Simulation summary

According to LC-ωPBE-D3(BJ)/SMD//B3LYP-D4 with no outer waters, the aqueous conversion of [WO(C4H4O6)(OH)2(H2O)] (distorted octahedral, singlet, ligand bound by 1 alcohol O and 1 carboxyl O, protonated at alcohol O and carboxyl O) to [WO(C4H4O6)(OH)2] (octahedral, singlet, ligand bound by 1 alcohol O and 2 carboxyl O, protonated at alcohol O and carboxyl O) (balanced by liquid water; ligand, in any protonation state: L-tartrate) (remark: not checked against measurements) has a standard Gibbs energy change at 25 °C of -0.3 kJ/mol.

At the PBE0-D3(BJ)/SMD//B3LYP-D4 with no outer waters level, the aqueous conversion of [FeF3(H2O)3] (octahedral, sextet) to [FeF3(H2O)2] (trigonal bipyramidal, sextet) (balanced by liquid water) (remark: not checked against measurements) shows a standard Gibbs energy change at 25 °C of 3.5 kJ/mol.